Computed values

OsMn4Ta [F-43m] was studied in HSE06 hybrid DFT, where its calculated bandgap equals 0.00 eV.
ZnInScSe3 [Cmcm] (+2% biaxial strain in the (010) plane, other dimensions held) was studied in r2SCAN+rVV10, where its calculated bandgap equals 1.40 eV.
Within HSEsol+SOC, Nb2VBi [P4/mmm] is found to have a calculated bandgap of 0.00 eV.
Within DFT-LDA, NiAs-type scandium monotelluride is found to have a volume of 24.0 Å^3/atom.